| Formula | Space group | Method | Result |
|---|---|---|---|
| Cs2PdBrCl5 | I4mm | r2SCAN+rVV10 | energy spacing of the two uppermost valence bands 0.00 eV |
| Hg3ZrS2F6 | P-3m1 | r²SCAN | stiffness matrix element C11 66.7 GPa; stiffness matrix element C12 34.0 GPa; stiffness matrix element C13 25.4 GPa; stiffness matrix element C33 28.0 GPa; stiffness matrix element C44 19.1 GPa; stiffness matrix element C14 5.3 GPa |
| Na2CdMnBr6 | R3 | r2SCAN+U+rVV10 | θ_CW -16 K |
| YCmO₄ | R3̄m | r²SCAN | occupation n_4d per Y atom 1.1; yttrium 4d band centre (filled states only, Fermi level at zero) -3.01 eV; Cm 6d orbital occupancy per atom 1.3; Cm 6d band centre vs. E_F (occupied states) -3.54 eV; Cm 5f orbital occupancy per atom 6.8; Cm 5f band centre vs. E_F (occupied states) -2.12 eV |
| Ni₂RhCu | P4/mmm | r²SCAN | reflectivity at 450 nm 67 %; reflectivity at 550 nm 71 %; reflectivity at 633 nm 73 %; reflectivity at 650 nm 74 % |
| Tl₂AuAsSe₄ | C2 | r2SCAN+rVV10 | arsenic 4s band centre (filled states only, valence band top at zero) -12.45 eV; occupation n_4p per As atom 2.9; occupation n_4p per Se atom 4.4; selenium 4p band centre (filled states only, valence band top at zero) -2.64 eV |
| Cs2CuMnSe4 | Fddd | r2SCAN+rVV10 | occupation n_5p per Cs atom 6.0; cesium 5p band centre (filled states only, Fermi level at zero) -8.57 eV; occupation n_3d per Cu atom 9.6; copper 3d band centre (filled states only, Fermi level at zero) -2.74 eV; occupation n_3d per Mn atom 5.5; manganese 3d band centre (filled states only, Fermi level at zero) -3.17 eV |
| Zr₆IrN₄ | Cmcm | r²SCAN | interband contribution to ε_2 at 3 eV 7.2; interband contribution to ε_2 at 5 eV 8.0 |
| Ba4CuRe2O12 | C2/m | r2SCAN+U | energy above the convex hull 0.0 meV atom⁻¹; density ρ 7.43 g/cc; formation energy with SOC -2.490 eV atom⁻¹ |
| Ce₂CoGe | P2₁/m | r²SCAN | EFG V_zz (Co) 15.2 ×10²¹ V/m²; Co quadrupolar asymmetry parameter η_Q 0.31; absolute value of eQV_zz/h at the cobalt nucleus 155 MHz; highest NQR transition frequency for Co 32.8 MHz; EFG V_zz (Ge) 2.71 ×10²¹ V/m²; Ge quadrupolar asymmetry parameter η_Q 0.01 |
| Ca₅ZnPb₃ | P6₃/mcm | r²SCAN | mean Bader effective charge Q_B of Ca 1.33 e; mean Bader effective charge Q_B of Zn -0.85 e; mean Bader effective charge Q_B of Pb -1.93 e |
| ordered Hg₀.₅Zn₀.₅S | R3m | r²SCAN | mean Bader effective charge Q_B of Hg 0.58 e; mean Bader effective charge Q_B of Zn 0.98 e; mean Bader effective charge Q_B of S -0.78 e |
| SrAu₂Bi₃ | C2/m | r2SCAN+rVV10 | occupation n_5d per Au atom 9.7; gold 5d band centre (filled states only, Fermi level at zero) -4.57 eV; occupation n_6s per Bi atom 1.9; bismuth 6s band centre (filled states only, Fermi level at zero) -10.79 eV; occupation n_6p per Bi atom 3.4; bismuth 6p band centre (filled states only, Fermi level at zero) -2.56 eV |
| Mn₂RuIr₉ | P4/mmm | r²SCAN | ω_p 4.89 eV; v_F,rms 4.16 ×10⁵ m/s; ρ_0 × λ 9.09 ×10⁻¹⁶ Ω m²; lowest plasma frequency ω_p 3.23 eV; ω_p,max 5.54 eV; electrical resistivity times electron mean free path (ρ·λ) for transport along the best axis 7.21 ×10⁻¹⁶ Ω m² |
| MgScGaS4 | Imma | r²SCAN | distance between the nearest gallium and sulfur atoms 2.28 Å; distance between the nearest magnesium and sulfur atoms 2.56 Å; distance between the nearest scandium and sulfur atoms 2.56 Å |
| MnPt₃Al | C2/c | r²SCAN | volume 14.7 Å^3/atom |